Computed values

According to the study of adsorption in HSE06 (starting from r2SCAN's structures), a (11-20) slab of W3Nb5 (No. 160) has a nitrogen adsorption energy calculated with the HSE06 hybrid functional of -2.71 eV, an oxygen adsorption energy calculated with the HSE06 hybrid functional of -2.35 eV and an E_ads(N) − E_ads(O) (HSE06) of -0.364 eV.

According to r2SCAN, PtMn (No. 123) (element: Pt) has an average screening-induced shift of the platinum 4f7/2 level of 0.68 eV.

At the r2SCAN with the RPA's correction level, AlVMn2 (No. 225) shows an average E_f of a set of vacancies after RPA correction of 2.11 eV.

According to r2SCAN, a (110) slab of Ti2ThO6 (No. 12) has a surface energy σ of 0.85 J/m2.